Calculated properties

Compound & Symmetry & System & Theory & Work function Φ [eV] \\
\hline
Al$_{3}$CuRu$_{2}$ & Cmmm, No. 65 & (010) slab, 18.7 Å thick & BEEF-vdW & 4.9 \\
Nb2RuAl3 & P63/mmc & (10-10) surface, 13.4 Å film & r2SCAN & 4.1 \\
Zn$_{2}$RuY & I4/mmm, No. 139 & (100) slab, 8.0 Å thick & r2SCAN & 3.6 \\
RuCrNbTa & P4mm, No. 99 & (110) slab, 6.6 Å thick & PBEsol & 4.6 \\
NiHfSi$_{3}$ & Cmmm, No. 65 & (100) slab, 7.7 Å thick & optPBE-vdW & 4.7 \\
TcSr$_{2}$O$_{4}$ & I4/mmm, No. 139 & (001) slab, 12.8 Å thick & r²SCAN+rVV10 & 2.0 \\
Nb6Cu7 & R-3m & (10-11) surface, 4.2 Å film & r2SCAN & 4.1 \\
HgNaRb$_{2}$F$_{6}$ & I4/m, No. 87 & (100) slab, 9.2 Å thick & vdW-DF3-opt2 & 7.4 \\